monoclinic TaNb2Re3 (space group Pm) by r²SCAN => total magnetic moment per atom 0.00 Bohr magnetons per atom
tetragonal ordered Cd0.5Zn0.5GeN2 (space group I-4) by r²SCAN => V/N 12.2 A^3/atom
orthorhombic Lu2Cu2O5(0 0 1) slab (space group Pna21) by r2SCAN+U+rVV10 => surface energy σ 1.46 J m-2
K2MoO3S (space group C2/m) by r²SCAN => energy gain on self-trapping of an excess electron 0.70 eV, electron polaron level depth (E_CBM − ε_pol) 1.68 eV, E_CBM − E_level for an electron self-trapped on molybdenum 1.68 eV